Zr2PtSe3STe2 (Cm)
functional: HSE06+D3(BJ)
calculated band gap: 0.70 eV

alpha-elemental tin
functional: r2SCAN+D3(BJ)
calculated band gap: 0.00 eV
experimental value: band gap 0.0 eV (α (gray tin), zero-gap)

C3Si2Ti (P3m1, trigonal), biaxially strained by +1% in the (10-10) plane, cell otherwise fixed
functional: WC
calculated band gap: 1.15 eV

ordered ZnS0.6Te0.4 (Imm2, orthorhombic)
functional: HSEsol
calculated band gap: 1.63 eV

CoGeTi (P-62m, hexagonal), +3.6% (0001) biaxial strain
functional: r²SCAN
calculated band gap: 0.00 eV

Ga2AlN2As (Imm2)
functional: r²SCAN
calculated band gap: 0.00 eV

Al3As2P (P3m1, trigonal)
functional: DSH
calculated band gap: 2.21 eV

CdPb2Se4Sn (Pm, monoclinic)
functional: PBE0
calculated band gap: 2.14 eV